Simulation summary

* bare NiSi(010), in the setting Pnma, whose b is the shortest axis, surface Ni atom (bonded to 6 Si, and to Zn of the adsorbate; 1.3 Å below the adsorbate-free surface's top heavy atom) beside reacted ZnMe2 (split into CH3Zn (on Ni and Si) and CH3 (on Si)), coverage 0.89 per nm²: PBEsol ΔSCF on r2SCAN+rVV10 geometries (remark: its lab check passed, but had no case like this; the thin slab distorts; the surface is metastable, as it has a lower form; other products may be lower) Ni 2p3/2 binding energy shift relative to the substrate peak -0.43 eV